{"formula": "vacuum-separated Hf0.5Zr0.5O2 (-111) slab containing 6 cation layers and constructed from the monoclinic structure (space group P21/c)", "case": "Hf and Zr in alternate planes, bare, doped with 1 Sr for Hf and 1 O vacancy per 44 Å² cell, dopants in the second cation layer", "xc": "r2SCAN+rVV10", "remark": "not checked against measurements; includes a move of the O vacancy to the surface", "average ECN of Sr": 6.9, "mean Sr bond distance [angstrom]": 2.428, "mean Sr Bader charge [e]": 1.59, "d_min(Sr–V_O) [angstrom]": 4.93, "mean per-bond change in bond vector at large distances from the dopants [angstrom]": 0.01}